Compound  System  Method  Remark  Result
clean (100) surface of TiN  surface Ti atom (bonded to 5 N, and to O of the adsorbate; 0.2 Å above the adsorbate-free surface's top heavy atom) beside intact adsorbed HCHO, coverage 0.86 × 10¹⁴ cm⁻²  r2SCAN ΔSCF on r2SCAN+rVV10 geometries  its lab check passed, but had no case like this; its calibration, in a metal, may not carry over  Ti 2p3/2 core-level binding energy relative to EF (calibrated against one experimental peak) 455.48 eV
uncovered (111) face of aluminum  Ti atom (in Cl3Ti; bonded to 3 Cl, and to 4 Al of the surface) of the adsorbed product of the step TiCl4 → TiCl3* + Cl*, coverage 0.91 × 10¹⁴ cm⁻²  PBEsol ΔSCF on r2SCAN+rVV10 geometries  its lab check passed, but had no case like this; its calibration, in a metal, may not carry over; the product may have lower forms; less sure for a transition metal in a compound  Ti 2p3/2 core-level binding energy relative to EF (calibrated against one experimental peak) 454.28 eV
Ti₃AlC(001)/m-HfO₂(001)/Ti₃AlC(001) stack  Ti atom (bonded to 1 C at 2.23 Å, 1 N at 2.23 Å, 3 Al at 2.68 to 2.94 Å and 1 Hf at 3.20 Å; bonded to the added N; in the electrode's outer plane) at N on O's site (1.7 Å into the monoclinic HfO2(001) from the electrode's outer plane) in a stack  LAK ΔSCF on r2SCAN geometries  atoms' shifts narrowly missed their lab check; one small model of the interface; atoms move off their sites; the stack's own moments are left out  Ti 2p3/2 BE (vs. EF, calibrated to one measured line) 454.51 eV; Ti 2p core-level shift relative to the mean binding energy inside the defect-free electrode 0.40 eV
TiN(001)/amorphous Ta₂O₅/TiN(001) with an excess of 5.2 O atoms nm⁻²  Ti atom (bonded to 4 O at 1.82 to 2.06 Å and 1 N at 1.95 Å; bonded to the added O; 1.9 Å into the amorphous Ta2O5 from the electrode's outer plane) at interstitial O (1.8 Å into the amorphous Ta2O5 from the electrode's outer plane) in a stack  LAK ΔSCF on r2SCAN geometries  atoms' shifts narrowly missed their lab check; one small model of the interface; includes a wider rearrangement of the stack; atoms move off their sites; a final state screened by an electron from the metal, up to 1 eV under the poorly screened one  Ti 2p3/2 BE (vs. EF, calibrated to one measured line) 456.53 eV; Ti 2p core-level shift relative to the mean binding energy inside the defect-free electrode 1.61 eV